crystal; symmetry; system; theory; remark; result
BaSi4O9; P-6c2; Li substituting for Si (6-fold site), 1 in 8; HSE06; -; "calculated widest gap near the Fermi level 4.904 eV; calculated gap between filled and empty levels 0.000 eV; net spin moment of the cell 3 μB; largest spin moment on one atom 0.349 μB"
Al1 Ga5 Sb6; #6; As(Sb) (site 5 of 6), 1 in 12; PBEsol; -; substitution energy -0.20 eV
Ba4 Bi2 S1; #12; (010) facet, 9.6 Å film; HISS+SOC; -; electron affinity 1.92 eV
Al4 Ni3 Ru2 Ti1; #99; -; PBEsol; -; "density of states within about 0.2 eV of the Fermi level 0.556 states/eV per atom; shear modulus (Hill average) 95.00 GPa; Young's modulus (Hill average) 244.2 GPa; elastic constant C11 290.7 GPa; elastic constant C12 135.7 GPa; elastic constant C13 142.8 GPa"
Al3 Cu1 Pt4; #69; -; r²SCAN+SOC; -; density of states within about 0.2 eV of the Fermi level 0.202 states/eV per atom
MgZnGa2Al2O8; Imm2; neutral H interstitial, 28-atom cell, from the pure elements; r2SCAN; -; defect formation energy 2.94 eV
Hf4ZrS6Se4; P3m1; neutral Zr-on-Hf antisite (site 2 of 4), 45-atom cell, from the pure elements; HSE06+D3(BJ); doubtful: it includes the strain energy of another functional's geometry; defect formation energy 0.04 eV
NiAu8; I4/mmm; (001) surface, 4.0 Å film; PBEsol; -; net moment 0.06 μB per atom
MoSi2-type Ti2Pd; -; Pt(Pd), 20% Pt; r²SCAN+D3(BJ)-ATM; -; density of states within about 0.4 eV of the Fermi level 0.668 states/eV per atom
Co3Ag2Cu3; Cm; neutral Cu vacancy (next to 3 Ag, 5 Co and 4 Cu), 24-atom cell; vdW-DF2; -; "density of states within about 0.4 eV of the Fermi level 1.050 states/eV per atom; spin polarisation near the Fermi level -70.22 %; net spin moment of the cell 15.05 μB; largest spin moment on one atom 1.734 μB"
Ba2PtZn2; C2/m; Pd substituting for Pt, 1 in 6; HSE06; -; density of states within about 0.4 eV of the Fermi level 0.555 states/eV per atom
niobium(II) oxide; #221; Cl(O), 1 in 12; r2SCAN; -; substitution energy 5.32 eV
Cl8 F4 K1 Rb3; #139; -; HSE06; -; calculated band gap 4.25 eV
In1 N1 Zr3; #63; V(In)⁰, 30-atom cell; WC; -; density of states within about 0.4 eV of the Fermi level 0.661 states/eV per atom
Mo2Sn2Se5S3; Pm; -; rev-vdW-DF2; -; volume 22.5 Å³ per atom
YRuGa3; Pm-3m; In substituting for Ga (10-fold site), 1 in 18; r2SCAN; -; density of states within about 0.4 eV of the Fermi level 0.395 states/eV per atom